DFT results

With r2SCAN+U, we obtain for tetragonal NiMnTeO6 (P-421m) a current spin polarization along the optimal direction of 0.0 %, a maximum altermagnetic spin splitting of 0.00 eV, an avg. altermagnetic splitting ΔE_avg of 0.000 eV and an energy of the lowest non-altermagnetic order relative to the lowest altermagnetic order of -5.3 meV per magnetic atom.

With r2SCAN+U, we obtain for α-TiO a current spin polarization along the optimal direction of 0.0 %, a maximum altermagnetic spin splitting of 0.00 eV and an avg. altermagnetic splitting ΔE_avg of 0.000 eV.